Pb₃Sn₂SeTe₄ (Imm2) was studied in HSE, where its calculated smallest direct gap equals 0.576 eV. Within r²SCAN, the (11-20) surface of NiAl5 (P-3m1) (4.2 Å film) is found to have a surface energy of 1.30 J/m2. SrCaAu2Sn2 (P-3m1) was studied in HSE (remark: doubtful: it includes the strain energy of another functional's geometry), where its formation energy equals -0.71 eV/atom. Within PET-OMat-S (machine-learned potential), the Ru₂Co₃Ni₂(112̄0) surface (R3m) (film thickness 6.4 Å) is found to have a surface energy of 2.38 J/m2. the Zr₃C₂O(010) surface (C2/m) (film thickness 9.8 Å) was studied in BEEF-vdW (remark: doubtful: it includes the strain energy of another functional's geometry), where its surface energy equals 2.28 J/m2. the ordered Si₀.₅Ge₀.₅(001) surface (C2/m) (6.7 Å film with H-terminated surfaces) was studied in optB88-vdW (remark: doubtful: the cell's symmetry or starting geometry may have kept it from a lower structure), where its calculated band gap equals 1.90 eV. Experiment gives Si0.5Ge0.5 (alloy, amorphous) an optical gap of 1.45 eV (film, hydrogenated a-Si,Ge:H, about 50 at.% Ge, glow discharge, Tauc plot). NiCu (Pnma) was studied in HSE, where its density of states within about 0.4 eV of the Fermi level equals 0.275 states/eV per atom, its spin polarisation near the Fermi level equals -13.25 % and its largest spin moment on one atom equals 0.944 μB. Within HSE, the Y₅Ir₄In(110) surface (P4/mmm) (film thickness 7.1 Å) (remark: doubtful) is found to have a density of states within about 0.2 eV of the Fermi level of 0.399 states/eV per atom.